HSE06@PBE run on ordered In₀.₅Ga₀.₅Se (space group No. 160) (remark: doubtful: the step to a band edge, which was taken from another method's bands, may not hold here) finished: calculated band gap = 0.75 eV
HSE06 run on rocksalt zinc monoxide, (001) biaxial strain, ε = +1% finished: calculated band gap = 2.61 eV [measured: unstrained ZnO (phase not stated): band gap 3.2 eV (probably optical gap)]